First-principles data

the sulfur-vacancy–hydrogen complex near the interface of amorphous-HfO2-capped monolayer WS2 (z = 1.5 Å into the WS2 monolayer, with z = 0 at interface 1) was studied in r²SCAN+rVV10 (remark: one site in one model; one charge is only metastable; the same calculation in HSE06 missed its lab check), where its transition level above valence band of monolayer WS2 (-2/-3) equals 2.52 eV.